We ran transition-state theory on HSE06-D3(BJ)//r²SCAN+rVV10 on the reaction O-[C4H12NSi]* + Hf(NMe2)4 → O-Hf(NMe2)3* + [C4H12NSi]NMe2 (Hf(NMe2)4 = tetrakis(dimethylamido)hafnium) at a full inhibitor layer of bis(dimethylamino)dimethylsilane (bound by SiMe2(NMe2)2 + H* → SiC4H12N* + C2H7N; 1.7 per nm²) on amorphous HfO$_2$ surface bearing 6.7 OH groups per nm² (1.19 nm² supercell, gas pressure 10 Pa) (remark: not checked against measurements; a higher saddle may lie on the way; an unconfirmed saddle; one patch of a glass that a learned potential made; other bonds change too; with estimated vibrations) and found that its log10 of the rate constant of the reaction from the adsorbed state in s⁻¹ (250 °C) is -10.4.
We ran transition-state theory on optB88-vdW//r²SCAN+rVV10 on the reaction C5H14NSi* + H2 → SiMe3(NMe2) + H* at a full inhibitor layer of (dimethylamino)trimethylsilane (bound by SiMe3(NMe2) → SiC5H14N* + ½ H2; 2.0 per nm²) on clean W(110) surface (1.48 nm² supercell, gas pressure 10 Pa) (remark: r2SCAN+rVV10 missed its lab check on layers' densities and losses) and found that its Arrhenius activation energy of desorption of the gaseous product (250 °C) is 1.00 eV and its log10 of the rate constant of desorption of the gaseous product in s⁻¹ (250 °C) is 9.2.
When the reaction Ru(PhEt)(Et-chd) → Ru(PhEt)* + Et-chd (Ru(PhEt)(Et-chd) = (1-ethyl-1,4-cyclohexadiene)(ethylbenzene)ruthenium) at a full inhibitor layer of (dimethylamino)trimethylsilane (bound by SiMe3(NMe2) + H* → SiC3H9* + C2H7N; 2.8 per nm²) on amorphous SiO$_2$ surface bearing 4.1 OH groups per nm² (1.45 nm² supercell, gas pressure 10 Pa) is calculated with transition-state theory on ωB97M-V//r²SCAN+rVV10 (remark: not checked against measurements; a higher saddle may lie on the way; crowded by its periodic images; from a constrained structure, not a true saddle; one patch of a glass that a learned potential made; the constraint may raise the top; the slab has a lower form; the true top may be higher; with estimated vibrations), the log10 of the rate constant of the reaction from the adsorbed state in s⁻¹ (250 °C) is -21.5.
When the reaction N-H* + Ru(EtCp)2 → N-Ru(EtCp)* + EtCpH (Ru(EtCp)2 = bis(ethylcyclopentadienyl)ruthenium) at a full inhibitor layer of (3-aminopropyl)triethoxysilane (bound by APTES → SiC9H22NO3* + H*; 1.7 per nm²) on amorphous Si3N4 with 4.3 NH2 and 4.3 NH per nm² (1.16 nm² cell) is calculated with r²SCAN+rVV10 (remark: not checked against measurements; its edge-sharing tetrahedra may be unusually reactive; one patch of a glass that a learned potential made; the reference layer relaxed to a lower form; the slab has a lower form), the reaction energy (from the separated reactants to the adsorbed products) is 1.62 eV.
When the reaction C5H7O2* + H2O → Hacac + OH* at a full inhibitor layer of acetylacetone (enol) (bound by Hacac → C5H7O2* + ½ H2; 2.7 per nm²) on clean Co(0001) surface (1.47 nm² supercell, gas pressure 10 Pa) is calculated with transition-state theory on optB88-vdW//r²SCAN+rVV10 (remark: r2SCAN+rVV10 missed its lab check on layers' densities and losses; a higher saddle may lie on the way; the loss may only thin the layer), the log10 of the net rate per site in s⁻¹, ignoring competing reactions (150 °C) is -4.0, the log10 of the net rate per site in s⁻¹, ignoring competing reactions (250 °C) is -3.0, the log10 of the net rate per site in s⁻¹, ignoring competing reactions (350 °C) is -2.4 and the log10 of the net rate per site in s⁻¹, ignoring competing reactions (450 °C) is -1.9.
We ran HSE06-D3(BJ)//r²SCAN+rVV10 on the reaction MoCl5 → MoCl4* + Cl* at a full inhibitor layer of butylphosphonic acid (bound by BuPO3H2 + OH* → PC4H10O3* + H2O; 3.4 per nm²), less one molecule per cell, on amorphous MoO$_3$, OH coverage 4.1 nm⁻² (native MoOx model) (supercell area of 1.46 nm²) (remark: not checked against measurements; a product has no bond to the surface, and might desorb; a surface atom is drawn up, over an unknown barrier; its electronic state is in doubt; may be too low, as electrons probably enter the slab's coarsely sampled conduction band; one patch of a glass that a learned potential made; the reference layer relaxed to a lower form) and found that its reaction energy (from the separated reactants to the adsorbed products) is -0.63 eV.
When MoO2Cl2 adsorbed on a full inhibitor layer of iodoethane (bound by EtI → C2H5* + I*; 2.6 per nm²) on clean Mo(110) surface (1.54 nm² supercell, gas pressure 10 Pa) is calculated with transition-state theory on optB88-vdW//r²SCAN+rVV10 (remark: not checked against measurements; the inhibitors move aside, over an unknown barrier; with estimated vibrations), the log10 of the equilibrium fractional coverage by the intact molecule, ignoring reactions (400 °C) is 0.0.
We ran r²SCAN+rVV10 on the reaction [C4H9S]* + HfCl4 → Cl* + [C4H9S]HfCl3 at a full inhibitor layer of butanethiol (bound by BuSH → C4H9S* + H*; 3.6 per nm²), less one molecule per cell, on clean CoSi$_2$(111) surface with Si-Co-Si trilayer termination (supercell area of 1.10 nm²) and found that its reacting Hf-S distance at the transition state is 2.93 Å, its reacting Hf-Cl distance at the transition state is 3.41 Å and its reacting Cl-Co distance at the transition state is 3.44 Å.
When the reaction Mo(NMe2)3* + H2 → MoH(NMe2)2* + HNMe2 on disordered RuO2 layer on Ru(0001), with 3.8 OH per nm² (a model of ruthenium's native oxide), carrying the product of O-H* + Mo(NMe2)4 → O-Mo(NMe2)3* + HNMe2 (1.57 nm² cell, gas at 10 Pa) is calculated with transition-state theory on rev-vdW-DF2//r²SCAN+rVV10 (remark: not checked against measurements; its electronic state is in doubt; one patch of a glass that a learned potential made; the precursor's own reaction is doubtful), the Arrhenius activation energy of the reaction from the adsorbed state (250 °C) is 2.16 eV, the log10 of the rate constant of the reaction from the adsorbed state in s⁻¹ (250 °C) is -10.5, the log10 of the reverse rate constant in s⁻¹ (250 °C) is -0.8, the Arrhenius activation energy of desorption of the gaseous product (250 °C) is 0.60 eV, the log10 of the rate constant of desorption of the gaseous product in s⁻¹ (250 °C) is 12.1 and the log10 of the reaction probability per collision (250 °C) is -21.6.
When MoCl5 adsorbed on a full inhibitor layer of (dimethylamino)trimethylsilane (bound by SiMe3(NMe2) + H* → SiC3H9* + C2H7N; 3.4 per nm²), less one molecule per cell, on Si(100)-(2×1), with one OH and one H on each dimer, and every OH on the same side of the row (1.18 nm² cell) is calculated with r²SCAN+rVV10 (remark: an electron may have moved between the precursor and the surface), the shortest distance from the molecule's Cl to the surface's H is 2.10 Å and the height of the precursor's Mo above the undisturbed layer's top heavy atom is 0.5 Å.
When the reaction Ru(EtCp)2 → C14H17Ru* + H* (by C-H scission; Ru(EtCp)2 = bis(ethylcyclopentadienyl)ruthenium) at a full inhibitor layer of 1-hexene (bound by BuCHCH2 → C6H11* + ½ H2; 2.7 per nm²), less one molecule per cell, on clean Cu(111) surface (supercell area of 1.48 nm²) is calculated with r²SCAN+rVV10 (remark: an unconfirmed saddle), the Bader charge of the reacting C atom at the transition state is -0.29 e and the Bader charge of the reacting H atom at the transition state is -0.06 e.
When the reaction Ru(cymene)(chd) → Ru(cymene)* + chd* (Ru(cymene)(chd) = (1,3-cyclohexadiene)(p-cymene)ruthenium) at a full inhibitor layer of acetic acid (bound by AcOH → C2H3O2* + ½ H2; 5.6 per nm²), less one molecule per cell, on bare TiN(100) (1.78 nm² cell, gas at 10 Pa) is calculated with transition-state theory on optB88-vdW//r²SCAN+rVV10 (remark: not checked against measurements; from a constrained structure, not a true saddle; with estimated vibrations), the log10 of the rate constant of the reaction from the adsorbed state in s⁻¹ (250 °C) is -37.6.